First-principles data

When Pb3CGe2 (I-4m2) is calculated with DFT-LDA, the K$_{0}$ is 55 GPa.

We ran r2SCAN+D3(BJ) on Cd1 Se4 Zn3 (P$\bar{4}$3m) and found that its K$_{0}$ is 64 GPa.

When LiIn3 (Pm-3m) (on the lattice of YIn3) is calculated with DFT (PBE), the K$_{0}$ is 26 GPa.

We ran GFN1-xTB (tight binding) on Al1 As3 Ga2 (C222) and found that its K$_{0}$ is 59 GPa.

When GaBP2 (R3m) (on the lattice of AlBP2) is calculated with DFT-LDA, the K$_{0}$ is 111 GPa.

We ran DFT-LDA on B3 MgO (constrained to the ZnO lattice) and found that its K$_{0}$ is 139 GPa. As measured, unstrained MgO (periclase, Fm-3m) has a bulk modulus of 162.8 GPa (298 K, adiabatic, Voigt-Reuss-Hill average).

We ran MACE-MPA-0 (machine-learned potential) on B2 ZrOs and found that its K$_{0}$ is 235 GPa.

When Ni2 Pd1 (P$\bar{3}$m1) is calculated with EAM (force field), the K$_{0}$ is 144 GPa.